We ran r²SCAN-D4//ωB97X-D3(BJ) on the gas-phase dissociative ionization e⁻ + Mn(OH)(Me-amd) → Mn(Me-amd)⁺ + OH + 2 e⁻ (Me-amd: N,N'-dimethylacetamidinato) (remark: not checked against measurements) and found that its thermochemical threshold E<sub>th</sub>(0 K) is 10.32 eV.
When Mg on Si's site at the C core of the basal 90° Shockley partial in SiC (P63mc) (4H polytype, Burgers vector 1/3⟨1-100⟩, line along ⟨11-20⟩, glide plane (0001), core structure: glide set, with the single-period reconstruction, one defect per 12.3 Å of line) is calculated with DFT-r2SCAN, the nearest-neighbour distance of Mg in the bulk, charge state -2 is 2.08 Å and the Löwdin partial charge of Mg in the bulk for the -2 charge state is 1.58 e.